Calculations on SrMg<sub>2</sub>Zn<sub>2</sub>In<sub>2</sub> (R-3m) with r²SCAN yield a single-crystal elastic constant C11 of 107 GPa, a single-crystal elastic constant C12 of 30.6 GPa, a single-crystal elastic constant C13 of 14.5 GPa, a single-crystal elastic constant C33 of 74.6 GPa, a single-crystal elastic constant C44 of 27.4 GPa and a single-crystal elastic constant C14 of 3.5 GPa.

Calculations on NiCo<sub>2</sub>Se<sub>4</sub> (Fd-3m) with r²SCAN yield an ε<sub>2</sub> at 0.5 eV excluding the intraband (Drude) term of 74, an ε<sub>2</sub> at 0.75 eV excluding the intraband (Drude) term of 28, an ε<sub>2</sub> at 1 eV excluding the intraband (Drude) term of 9.9, an ε<sub>2</sub> at 1.25 eV excluding the intraband (Drude) term of 16, an ε<sub>2</sub> at 1.5 eV excluding the intraband (Drude) term of 21 and an ε<sub>2</sub> at 2 eV excluding the intraband (Drude) term of 20.

With r²SCAN, we obtain for NbRh2Zn (Pmmn) a mean interband ε″ (800–2500 nm) of 31.

With r²SCAN, we obtain for ScTc2Be9 (P63/mmc) a g(E<sub>F</sub>) of 0.22 per eV per atom.

Calculations on LaEu<sub>4</sub>O<sub>5</sub> (I4/mmm) with r²SCAN yield a formation energy from the elements of -3.03 eV atom⁻¹.

With r²SCAN, we obtain for Ti<sub>9</sub>O<sub>2</sub>N<sub>4</sub> (P-3c1) a wavelength of the reflectance dip of 470 nm and a dip reflectance of 46 %.

Calculations on LaNiSn (Pnma) with r²SCAN yield a single-crystal elastic constant C44 of 37.6 GPa, a single-crystal elastic constant C55 of 29.1 GPa and a single-crystal elastic constant C66 of 48.4 GPa.

With r²SCAN, we obtain for YCo<sub>2</sub>SiC (Cmcm) an unscreened free-carrier plasma energy ħω_p of 3.12 eV, a lowest principal unscreened plasma frequency of 2.72 eV, a lowest volume plasmon energy E<sub>p</sub> of 17.71 eV, a solar absorptance of an opaque sample of 49 %, a visible light transmission (VLT) through a 10 nm film of 23 % and a hyperbolic bandwidth of 0.00 eV.

Calculations on CaTaIr<sub>2</sub> (P4/mmm) with r²SCAN yield a V/N of 18.3 Å3/atom.

Calculations on IrPd<sub>2</sub>Al<sub>3</sub> (P4/mmm) with r²SCAN yield a 400–700 nm absorption cross section per volume of a sphere in water in the small-particle limit of 25 μm²/μm³ and a 700–1350 nm absorption cross section per volume of a sphere in water in the small-particle limit of 6.8 μm²/μm³.

Calculations on SrCu<sub>5</sub>As<sub>2</sub> (Immm) with r²SCAN yield a g(E<sub>F</sub>) of 0.30 per eV per atom.

Calculations on Cu<sub>5</sub>Au (Cmmm) with r²SCAN yield a g(E<sub>F</sub>) of 0.30 per eV per atom.